{"formula": "AlB3N3Sb", "sg": "Pmm2", "xc": "PBE+D3(BJ)", "calculated density [g/cc]": 2.564, "average nearest-neighbor distance [Å]": 1.551, "unit cell dimension a [Å]": 2.627, "lattice constant b [Å]": 6.713, "lattice parameter c [Å]": 8.195, "mean radius of the first coordination shell around the antimony site [Å]": 2.337}
{"formula": "Au2ClBr", "sg": "Amm2", "xc": "DFT (PBEsol)", "average volume per atom [A^3/atom]": 20.8}
{"formula": "rhombohedral CuZnO₂", "sg": "R3m, #160", "xc": "MACE-MPA-0 (machine-learned potential)", "B0 [GPa]": 126}
{"formula": "monoclinic ordered Ge₀.₂₅Si₀.₇₅O₂", "sg": "C2/m, #12", "case": "ε_biax = +1% in the (100) plane", "xc": "DFT (PBEsol)", "average volume per atom [A^3/atom]": 8.3}
{"formula": "tetragonal ordered Co₃Sn₀.₅Ge₀.₅C", "sg": "P4/mmm, #123", "xc": "DFT (PBEsol)", "average volume per atom [A^3/atom]": 10.5}
{"formula": "rhombohedral In₂CoNiBi₂", "sg": "R3m, #160", "case": "+0.75% uniaxial deformation along [0001]", "xc": "PET-OMat-S (machine-learned potential)", "average volume per atom [A^3/atom]": 22.1}
{"formula": "Sn2Pb3Si3", "sg": "P3m1", "xc": "DFT-LDA", "average volume per atom [A^3/atom]": 29.7}
{"formula": "trigonal Zn₃S₂Te", "sg": "P3m1, #156", "xc": "PET-OMat-S (machine-learned potential)", "remark": "without LO-TO splitting", "top zone-centre optical mode [1/cm]": 312}
{"formula": "Ga7Sb4As3", "sg": "R3m", "xc": "PET-OMAD-S (machine-learned potential)", "remark": "without LO-TO splitting", "top zone-centre optical mode [1/cm]": 248}
{"formula": "tetragonal Nd₂SbO₂", "sg": "I4/mmm, #139", "case": "ε_biax = -2% in the (110) plane", "xc": "DFT (PBE)", "remark": "doubtful: the cell may not be fully relaxed", "avg. in-plane stress (+ = tension) [GPa]": -2.238}
{"formula": "rhombohedral MoAsBr", "sg": "R3m, #160", "xc": "PBEsol0", "computed band gap [eV]": 1.60}
{"formula": "rhombohedral NdC₃O₆H₃", "sg": "R3m, #160", "xc": "DFT (PBEsol)", "computed band gap [eV]": 0.00}